Hf$_4$NbC$_5$ in I4/m, W substitutional on Nb (WNb), 1 in 4
functional: HISS
DOS within ~0.4 eV of E$_F$: 0.164 states/eV per atom

V2W in Fd-3m, neutral W vacancy, 24-atom cell
functional: MS0
DOS within ~0.4 eV of E$_F$: 0.893 states/eV per atom

LaY$_2$In$_9$ in P4/mmm, Zr substitutional on Y (ZrY), 1 in 4
functional: optB88-vdW
DOS within ~0.4 eV of E$_F$: 0.438 states/eV per atom

Ru$_3$RhAl$_4$ in P4/mmm
functional: TM
remark: doubtful
DOS within ~0.4 eV of E$_F$: 0.575 states/eV per atom

HfCuSn in I4/mmm
functional: OFR2
DOS within ~0.4 eV of E$_F$: 0.374 states/eV per atom

V2Nb2C3Si in P3m1
functional: TM
DOS within ~0.4 eV of E$_F$: 0.543 states/eV per atom

Sr2PtPd3Si4 in C222
functional: GAM
DOS within ~0.4 eV of E$_F$: 0.475 states/eV per atom

Ta3CN2 in P-6m2
functional: r2SCAN
DOS within ~0.4 eV of E$_F$: 0.365 states/eV per atom

TiWCoPt in Pmmm
functional: r2SCAN
DOS within ~0.4 eV of E$_F$: 0.821 states/eV per atom

CaGa$_4$ in P$\bar{1}$
functional: PBEsol
DOS within ~0.4 eV of E$_F$: 0.225 states/eV per atom

FeAl$_5$ in I4/mcm, Hg substitutional on Al (HgAl) (2-fold site), 1 in 40
functional: r2SCAN+SOC
DOS within ~0.4 eV of E$_F$: 0.558 states/eV per atom

Ba$_5$Rh$_2$Au in Fmmm, neutral native Rh interstitial ($\mathrm{Rh_{i}}$), 32-atom cell
functional: HSE06
DOS within ~0.4 eV of E$_F$: 0.513 states/eV per atom

Nb$_5$Cr in Cmmm, Zr substitutional on Nb (ZrNb) (site 2 of 3), 10% Zr
functional: SCAN+rVV10
DOS within ~0.4 eV of E$_F$: 1.246 states/eV per atom

Nb$_3$Ti$_5$C$_8$ in R3m, B substitutional on C (BC) (site 2 of 8), 12.5% B
functional: HISS
DOS within ~0.4 eV of E$_F$: 0.159 states/eV per atom

Ti3AlN2 in P63/mmc, Mo substituting for Ti (6-fold site), 1 in 24
functional: r2SCAN
DOS within ~0.4 eV of E$_F$: 0.442 states/eV per atom

Ni$_{15}$PdPt$_{16}$ in I4/mmm
functional: r2SCAN+rVV10
DOS within ~0.4 eV of E$_F$: 1.038 states/eV per atom
spin polarization near the Fermi level: -57.03 %
largest on-site spin moment: 0.996 μB

A15 Cr$_3$Rh in Pm$\bar{3}$n, Zr substitutional on Cr (ZrCr), 1 in 24
functional: PBEsol
remark: doubtful
DOS within ~0.4 eV of E$_F$: 1.408 states/eV per atom
spin polarization near the Fermi level: 0.43 %
total spin magnetic moment of the cell: 1.742 μB
largest on-site spin moment: 0.680 μB

Ba$_3$Al$_5$ in P6$_3$/mmc
functional: vdW-DF-cx
DOS within ~0.4 eV of E$_F$: 0.494 states/eV per atom

cubic Ti$_2$C, S substitutional on C (SC), 25% S
functional: PBEsol
DOS within ~0.4 eV of E$_F$: 0.821 states/eV per atom

Pd$_5$Au$_2$Ag in Pbam
functional: HSEsol
DOS within ~0.4 eV of E$_F$: 0.605 states/eV per atom

Y$_2$HfIr$_3$ in P4/mmm, Ag substitutional on Ir (AgIr) (12-fold site), 1 in 27
functional: HSEsol
remark: doubtful
DOS within ~0.4 eV of E$_F$: 0.286 states/eV per atom

InAlAs2 in Amm2
functional: HSEsol
DOS within ~0.4 eV of E$_F$: 0.287 states/eV per atom

Ti6Bi2As in P31m, neutral As-on-Bi antisite, 27-atom cell
functional: TPSS
DOS within ~0.4 eV of E$_F$: 0.961 states/eV per atom

ZrNi2Si2 in I4/mmm, Pb substituting for Ni, 1 in 10
functional: r2SCAN
DOS within ~0.4 eV of E$_F$: 0.429 states/eV per atom